{"compound": "tetragonal VW4Si3", "space_group": "I4/mcm, tetragonal", "system": "(100) facet, 9.6 Å thick film", "method": "HSE12s", "remark": "doubtful: it includes the strain energy of another functional's geometry", "E_surf [J/m^2]": 3.3}
{"compound": "orthorhombic Sc7Ge2Te2", "space_group": "Imm2, orthorhombic", "system": "(010) facet, 6.9 Å thick film", "method": "PET-OMat-S (machine-learned potential)", "E_surf [J/m^2]": 1.4}
{"compound": "tetragonal TaRh2Ni", "space_group": "I4/mmm, tetragonal", "system": "(100) facet, 5.8 Å thick film", "method": "mBEEF", "remark": "doubtful: it includes the strain energy of another functional's geometry", "E_surf [J/m^2]": 2.5}
{"compound": "Zr2PtGe2", "space_group": "P4/mbm", "system": "(100) surface, 13.1 Å film", "method": "r²SCAN", "E_surf [J/m^2]": 1.6}
{"compound": "tetragonal CoSn4", "space_group": "P4/nbm, tetragonal", "system": "(100) facet, 12.4 Å thick film", "method": "SevenNet-0 (machine-learned potential)", "E_surf [J/m^2]": 0.6}
{"compound": "tetragonal Cs2IrClBr5", "space_group": "I4mm, tetragonal", "system": "(100) facet, 11.0 Å thick film", "method": "MACE-MPA-0 (machine-learned potential)", "E_surf [J/m^2]": 0.1}
{"compound": "trigonal AgAuCuSn", "space_group": "P3m1, trigonal", "system": "(11-20) facet, 8.4 Å thick film", "method": "rev-vdW-DF2", "remark": "doubtful: it includes the strain energy of another functional's geometry", "E_surf [J/m^2]": 0.8}
{"compound": "MgY2Au", "space_group": "P4/mmm", "system": "(110) surface, 10.4 Å film", "method": "MACE-MPA-0 (machine-learned potential)", "E_surf [J/m^2]": 0.8}